{"formula": "isolated cobalt adatom on the (110) surface of molybdenum subjected to 3% tensile biaxial strain", "xc": "r2SCAN+rVV10", "remark": "functionals disagree on its spin", "shortest distance to an Mo atom at the most stable adsorption site [Å]": 2.38, "perpendicular height over the clean surface's highest atom, in the most favorable site [Å]": 1.70, "net Bader charge at the lowest-energy adsorption site [e]": -0.30, "abs(m_s) of the adatom from Hirshfeld partitioning, lowest-energy adsorption site [Bohr magnetons]": 1.99}